IrNiCu4Ag (Cm) by r²SCAN => Cu–neighbour distance averaged over the 12 closest atoms 2.597 angstrom, Ag–neighbour distance averaged over the 12 closest atoms 2.695 angstrom
Hf6Co4Cu5Au (Amm2, #38) by r²SCAN => Cu–neighbour distance averaged over the 12 closest atoms 2.851 angstrom